Formula, Space group, Method, Electron occupation of the 3p subshell per potassium atom, Normalized first moment of the occupied K 3p projected density of states about the VBM [eV], Electron occupation of the 1s subshell per hydrogen atom, Normalized first moment of the occupied H 1s projected density of states about the VBM [eV], Electron occupation of the 3p subshell per chlorine atom, Normalized first moment of the occupied Cl 3p projected density of states about the VBM [eV]
Cl4 H3 K1, R-3c, r²SCAN, 6.0, -11.09, 0.5, -4.53, 5.5, -1.12